formula & space group & theory & V$_{zz}$ at the Al nucleus [×10²¹ V/m²] & asymmetry parameter of the electric field gradient at Al & Al quadrupolar coupling magnitude [MHz] & highest zero-field quadrupole resonance frequency of the Al nuclei [MHz] \\
\hline
CaCuGa$_2$Al & I$\bar{4}$m2 & r2SCAN & -1.00 & 0.00 & 3.56 & 1.07 \\